{"formula": "TiHf2Se6", "sg": "R-3", "case": "biaxial ε_∥ = +1.5%, (0001) plane", "xc": "HSE06+D3(BJ)", "volume [Å³ per atom]": 23.1}